Simulation summary

gallium aluminum arsenide (GaAl2As3) in Cmcm, no. 63, under 6 GPa / MS2 / volume per atom 21 A^3/atom
GeSi5 in I-4m2, no. 119, biaxial ε∥ = -1.5%, (110) plane / PET-MAD-S 1.6 (machine-learned potential) / lowest optical phonon frequency at Γ (imaginary shown as negative) 120.7 1/cm